Calculated properties

Formula  Case  Method  Remark  Energy of the transition state less that on the clean surface, both relative to the gas [eV]
reaction Ru(chd)(CO)3* → Ru(chd)(CO)2* + CO* on Ru(10-15) precovered with 5.9 O per nm²  1.69 nm² cell, chd: 1,3-cyclohexadiene  optB88-vdW//rev-vdW-DF2  the same calculation in rev-vdW-DF2 missed its lab check on clean surfaces' barriers; the layer rearranges into a higher form than its reference, and a lower one may exist; the search may have missed a lower arrangement of the layer; it binds differently on the clean surface  1.20
reaction Rh(acac)(cod)* + H* → Rh(cod)* + Hacac* on Rh(111) precovered with 5.1 H per nm²  1.57 nm² cell, Hacac: acetylacetone (enol), acac: acetylacetonate, cod: 1,5-cyclooctadiene  RPBE//rev-vdW-DF2  a lower path, on which other bonds change too, may exist; the clean surface's value is doubtful; the clean surface's cell may differ in width  0.01
H loss from adsorbed CH3CH2I to give CH2CH2I* and H* on Mo(110) after preadsorption of 2.3 C5H5 per nm²  1.75 nm² cell  rev-vdW-DF2  this method missed its lab check on clean surfaces' barriers; the clean surface's value is doubtful; the saddle is mainly another motion than the bond's breaking; the clean surface's cell may differ in width; further bonds break past the saddle  0.18